Calculated properties

According to r2SCAN+rVV10//rev-vdW-DF2, CH3Cl adsorbed on Al/Cu-terminated θ-CuAl2(101) (remark: the same calculation in rev-vdW-DF2 missed its lab check on binding energies) has a harmonic free energy of adsorption at 10 Pa and 200 °C of 0.72 eV, a harmonic free energy of adsorption at 10 Pa and 300 °C of 0.92 eV and a harmonic free energy of adsorption at 10 Pa and 400 °C of 1.11 eV. According to GGA-PBEsol, Si transport along the coincidence interface of Mo(110) with TaN(0001) of WC type, Ta-terminated (15:14 coincidence cell, rotation angle 0.4°, TaN strained by 1.4% and -0.7%) (remark: the same calculation in r2SCAN missed its lab check; an idealized interface) has an E_seg relative to the most stable bulk Mo site (negative = bound) of -0.35 eV.